First-principles data

ωB97M-V//ωB97X-D3(BJ) run on gaseous MoH(CO)3⁺, cation of: tricarbonylhydridomolybdenum finished: ground-state spin multiplicity (2S + 1) = 1
r2SCAN+rVV10//rev-vdW-DF2 run on surface reaction MoNBr3(ads) → MoBr3(ads) + N(ads) on the Mo/N termination of β-Mo2N(001) (remark: the same calculation in rev-vdW-DF2 missed its lab check; the barrier may be far too high, as the path may not begin at the reactant's lowest pose; a reactant or product has no intact minimum) finished: transition-state energy relative to the adsorbed reactant = 1.51 eV
RPBE//rev-vdW-DF2 run on CH3CH* → CH3* + CH* step on ruthenium/silicon-terminated CsCl-type RuSi(110) finished: transition-state energy relative to the adsorbed reactant = 1.21 eV
harmonic transition-state theory on rev-vdW-DF2 run on CH3CHC(O)CHCHCHCH(a) → CH2CHC(O)CHCHCHCH(a) + H(a) on the Ni(111) facet (remark: this method missed its lab check on barriers; close to its periodic image, so may depend on the cell's size) finished: log10 k_f(200 °C) in s⁻¹ = 8.5, log10 k_f(300 °C) in s⁻¹ = 9.3, log10 k_f(400 °C) in s⁻¹ = 9.8, 300 °C reverse rate constant per site at unit coverages, log10(k/s⁻¹) = 6.4
rev-vdW-DF2 run on Cu(CH3N(CH3)CH2CH(CH2)O)(dmap) adsorbed on Al-terminated θ-CuAl2(001), dmap: 1-dimethylamino-2-propoxide (remark: a bond is so stretched that an adsorbate may be little more than its pieces) finished: d_max(C-O) within the adsorbate = 1.43 Å, intramolecular Cu–N bond length of the adsorbed species = 2.14 Å, d_max(C-N) within the adsorbate = 1.50 Å
r2SCAN+rVV10 run on structurally rearranged OH-functionalized amorphous Al2O3 that has adsorbed 5.4 HF molecules per square nanometer, 1.11 nm² slab cell (remark: a rebuilt layer, which a real surface needn't reach; one patch of a glass that a learned potential made) finished: mean Bader charge before modification of surface Al bonded to 1 F of the added atoms = 2.59 e, post-modification mean Bader charge of surface Al bound to 1 added F = 2.61 e, ⟨d(Al–O)⟩ of the intact back bonds before modification for surface Al bonded to 1 of the added F atoms = 1.873 Å, mean bond distance from surface Al carrying 1 added F to its back-bonded O neighbours, intact bonds, after modification = 1.884 Å
r2SCAN+rVV10 run on native-oxide model for ruthenium consisting of a disordered RuO2 layer on Ru(0001) with 3.8 OH per square nanometre, TiCl4 adsorbed, in-plane cell area 1.57 nm² (remark: not checked against measurements; a structure isn't fully relaxed; one patch of a glass that a learned potential made; the reference surface relaxed to a lower form) finished: adsorption energy for molecular (undissociated) adsorption, negative if favourable = -2.20 eV
r2SCAN on r2SCAN+rVV10 geometries run on bare NiAl(110) surface, N atom (bonded to 2 C and Hf; one of 2 alike) of intact adsorbed HfCp(NMe2)3, adsorption density 1.08 nm⁻² finished: Bader charge on N in the ground state = -1.29 e, difference between the highest and lowest initial-state N 1s shifts of like atoms = 0.20 eV
DFT-r2SCAN run on amorphous InGaZnO4 generated with a cooling rate of 270 K/ps, O atom (bonded to 1 Ga and 3 Zn; 3.07 Å from the defect) at an O vacancy (charge +2; the missing O was bonded to 1 In, 1 Ga and 2 Zn; nearest metals In at 2.2 Å, Ga at 2.4 Å, Zn at 2.4 Å, Zn at 2.5 Å and In at 3.6 Å) (remark: such values missed their lab check; a learned potential made the glass; the sign means little, as η is near 1) finished: ¹⁷O quadrupole coupling constant (C_Q) = -3.03 MHz, EFG asymmetry parameter η = 0.94
HSE06 on r2SCAN geometries run on a-InGaZnO (In:Ga:Zn = 3:2:1), O atom (bonded to 2 In and 1 Ga at 1.82 to 2.14 Å), pristine, quenched model 1 (remark: such values missed their lab check; a learned potential made the glass) finished: ¹⁷O quadrupole coupling constant (C_Q) = 5.40 MHz
r2SCAN+rVV10 run on pseudomorphic Co overlayer on Re(0001) (remark: this method missed its lab check on wetting; the reference is hcp Co, though this method puts fcc lower) finished: ΔE per atom for adding monolayer 1 from unstrained bulk metal (< 0 for wetting) = 0.08 eV, energy cost per atom of growing monolayer 2 from strain-free bulk metal = 0.14 eV, energy cost per atom of growing monolayer 3 from strain-free bulk metal = 0.26 eV, Δγ = (E_ML/sub − E_sub − N E_bulk)/A = 0.21 J m⁻²
ωB97X-D3(BJ) run on bimolecular oxidative-addition reaction between Ru(CO)4(g) and CH3CH2I(g) producing Ru(C2H5)I(CO)4(g) finished: entropy change of the reaction at 298 K and 1 bar = -177.6 J/(mol K), zero-point energy correction to the reaction enthalpy = 6.5 kJ mol⁻¹
r2SCAN+rVV10//rev-vdW-DF2 run on scission of surface-bound Al(CH3)Cl into surface-bound AlCl and CH3 on Mo(321) (remark: the same calculation in rev-vdW-DF2 missed its lab check) finished: transition-state energy relative to the adsorbed reactant = 0.20 eV
r2SCAN+rVV10 run on amorphous HfO2, reaction Hf-O + HBr → Hf-Br + H-O of one molecule with one Hf-O bond, at one 2.21 Å bond picked for a low transition state, with the attacked Hf bonded to 7 O, and the leaving O to 3 Hf at angles of 93° and 122° to the bond (remark: this method missed its lab check on reaction energies; a learned potential made the glass; other bonds change too; the search is unsure in glasses with a metal; the molecule splits at another bond first; the attacked bond doesn't fully break) finished: reaction Gibbs energy at 25 °C and 1 bar partial pressure of each gas = 1.85 eV, reaction Gibbs energy at 400 °C and 1 bar partial pressure of each gas = 2.48 eV, reaction Gibbs energy at 900 °C and 1 bar partial pressure of each gas = 3.29 eV
r2SCAN+rVV10 run on model 2 of the SiO2/Si(001) interface, Si dangling bond (backed by three Si, a centre of the Pb family) near the interface, 1.2 Å into the Si from interface 2, total charge 0, reaction: Si-H + HF → Si-F + H2 (remark: one path at one site in one model; not checked against measurements) finished: ΔE_IS relative to a lone neutral passivated DB and HF gas = -0.25 eV, energy of the transition state with respect to a lone neutral passivated site and a free HF molecule = 1.32 eV, reaction energy from isolated reactants to isolated products = -0.85 eV
r2SCAN-D4//ωB97X-D3(BJ) run on dissociative electron attachment to gas-phase GaH(NH2)2 yielding H⁻ and Ga(NH2)2 (remark: not checked against measurements) finished: thermochemical onset at 0 K = 2.74 eV
DFT-PBEsol run on a 2-atom Ru cluster on Ru(0001), with a quarter layer of O in hcp hollows (2×2), lowest form found, including any reaction with the surface (remark: the same calculation in r2SCAN+rVV10 missed its lab check; it reacts with the surface, and a lower structure may well be missing) finished: cluster binding energy per atom vs. separated adatoms on the surface (positive = bound) = 1.14 eV, ΔE per atom relative to bulk metal = 1.53 eV, average binding energy per atom of the supported cluster, free-atom reference (positive = bound) = 6.24 eV
DFT-r2SCAN run on TiSi2 (space group Cmcm), slip on (010) with slip vector [10-1], interplanar spacing 1.58 Å at the slip plane, lattice parameters a < c < b (remark: not checked against measurements) finished: unstable SFE with out-of-plane relaxation only = 1866 mJ/m², normalised shear displacement at the peak of the γ-line, out-of-plane relaxation only = 0.25, theoretical shear strength from the maximum slope of the γ-surface slip path, with relaxation only perpendicular to the slip plane = 23.93 GPa
ωB97M-V/C-PCM//B3LYP-D4 run on wet-etch step in which aqueous HF2⁻ cleaves the SiC or SiCO model cluster Si(CH2SiH3)2F-CH2SiH3 at the Si-C bond, direct mechanism with no adduct intermediate, 3 additional explicit waters, etchant concentration 1 mol/L (remark: this method missed its lab check; the change with temperature is unreliable; B3LYP-D4 and ωB97M-V disagree, so the saddle may be misplaced) finished: log₁₀(k_TST/s⁻¹) per bond (80 °C, [etchant] = 1 M) = -13.1
r2SCAN+rVV10 run on rutile TiO2, (101) film strained 50% of the way to the lattice of IrO2, space group P21/c (remark: not checked against measurements) finished: ΔE_strain relative to the unstrained structure = 2.3 meV per formula unit, average in-plane stress σ_avg (> 0 for tension) = -1.7 GPa, basal-parameter misfit strain imposed on the film plane (+ tensile, − compressive) = -1.20 %, strain applied to the film plane via the c lattice parameter (tension positive) = 3.56 %
B2GP-PLYP-D3(BJ)//ωB97X-D3(BJ) run on the gas-phase dissociative electron attachment e⁻ + SiFI → SiI⁻ + F (remark: not checked against measurements) finished: thermochemical onset at 0 K = 4.63 eV
CCSD(T)//ωB97X-D3(BJ) run on gas-phase dissociation AlCl3(NHMe2) → AlCl2(NHMe2) + Cl (remark: not checked against measurements) finished: D_0 = 5.40 eV
optB88-vdW//rev-vdW-DF2 run on SiCl3CH3 adsorbed on Si-terminated CoSi2(111) (remark: the same calculation in rev-vdW-DF2 missed its lab check on binding energies) finished: Gibbs free energy change on adsorption (harmonic) at 200 °C and 10 Pa = 0.69 eV, Gibbs free energy change on adsorption (harmonic) at 300 °C and 10 Pa = 0.92 eV, Gibbs free energy change on adsorption (harmonic) at 400 °C and 10 Pa = 1.16 eV
LC-ωPBE-D3(BJ)/SMD//B3LYP-D4 run on Si(OSiH3)2(OH)-OSiH3 + HF2⁻ + NH4⁺ reaction (aqueous, Si-O cleavage, SiO2 cluster model), 1 M pre-complexed etchant, +3 explicit H2O, associative route (remark: this method missed its lab check) finished: relative Gibbs energy of the post-reaction complex (25 °C, separated reactants as zero) = 26.0 kJ mol⁻¹